Simulation summary

AsBaK in F-43m was studied in HSE06 hybrid DFT, where its formation enthalpy equals -0.89 eV/atom.
Within AM05, HgLuOS in Cmme is found to have an electronic DOS in a window of about ±0.2 eV centered on the Fermi energy of 0.666 states/eV per atom.
CsNaPdH2 in I4mm (+0.75% biaxial strain in the (001) plane) was studied in r2SCAN meta-GGA, where its out-of-plane strain normal to (001) equals -0.291 %.
ordered K<sub>0.5</sub>Na<sub>0.5</sub>SnBi in P4mm was studied in LDA (VWN), where its electronic DOS in a window of about ±0.2 eV centered on the Fermi energy equals 0.443 states/eV per atom.
Within HSE06+D3(BJ), BaBi<sub>2</sub>O<sub>4</sub> in C2/m (biaxially strained by +1.2% in the (100) plane) is found to have an average volume per atom of 18.6 Å3/atom.
Li<sub>4</sub>PbSb<sub>2</sub> in R-3m was studied in r2SCAN meta-GGA, where its minimum optical phonon frequency ω<sub>min</sub> at the Γ point (imaginary modes negative) equals 45.88 1/cm.
Within PET-MAD-S 1.6 (machine-learned potential), Cu<sub>2</sub>MoRu<sub>3</sub> in P4/mmm (remark: without LO-TO splitting) is found to have a highest phonon wavenumber at q = 0 (without LO–TO splitting) of 249 1/cm.
Within r2SCAN meta-GGA, Ag<sub>2</sub>AlBa in R-3m is found to have an electronic DOS in a window of about ±0.2 eV centered on the Fermi energy of 0.521 states/eV per atom, a mean Fermi velocity ⟨v<sub>F</sub>⟩ of 6.015 10⁵ m/s, a free-carrier plasma energy averaged over all directions of 5.146 eV, an ab-plane unscreened plasma frequency of 6.139 eV, an ω<sub>p</sub> ∥ c of 2.018 eV and a ⟨ρλ⟩ (orientational average) of 15.63 10⁻¹⁶ Ω m².
S<sub>5</sub>Se<sub>5</sub>Sn<sub>2</sub>Ti<sub>3</sub> in P3m1 (external pressure of 6 GPa) was studied in r2SCAN+D3(BJ), where its ΔV/V<sub>0</sub> equals -11.36 %.
Within DFT (PBEsol), orthorhombic lanthanum gallate (+1.2% shear, axes [100] and [010]) is found to have a minimum optical phonon frequency ω<sub>min</sub> at the Γ point (imaginary modes negative) of 73.65 1/cm, a direction-averaged optical dielectric constant of 5.077 and a n<sub>avg</sub> (long-wavelength limit, mean over directions) of 2.253.
AlPd in P2<sub>1</sub>3 was studied in HSE12s+SOC, where its minimum optical phonon frequency ω<sub>min</sub> at the Γ point (imaginary modes negative) equals 125.7 1/cm.
C15 Ni<sub>2</sub>Zr was studied in DFT-LDA, where its electronic DOS in a window of about ±0.2 eV centered on the Fermi energy equals 1.062 states/eV per atom.